First-principles data

## reaction Ru(acac)2(CO)2(g) + 19/2 O2(g) → Ru(s) + 6 CO2(g) + 6 CO(g) + 7 H2O(g), acac: acetylacetonate
RPBE//rev-vdW-DF2 results
remark: this method missed its lab check, putting depositions too far uphill
electronic energy of reaction: -32.89 eV
Gibbs reaction energy at 200 °C, all gases at 1 bar each: -39.14 eV
Gibbs reaction energy at 300 °C, all gases at 1 bar each: -40.38 eV
Gibbs reaction energy at 400 °C, all gases at 1 bar each: -41.61 eV

## reaction Rh(acac)(cod)(g) + 53/2 O3(g) → Rh(s) + 13 CO2(g) + 7 H2(g) + 53/2 O2(g) + 5/2 H2O(g), acac: acetylacetonate, cod: 1,5-cyclooctadiene
rev-vdW-DF2 results
remark: this method missed its lab check, putting depositions too far uphill
electronic energy of reaction: -86.81 eV
Gibbs reaction energy at 200 °C, all gases at 1 bar each: -102.02 eV
Gibbs reaction energy at 300 °C, all gases at 1 bar each: -105.01 eV
Gibbs reaction energy at 400 °C, all gases at 1 bar each: -107.95 eV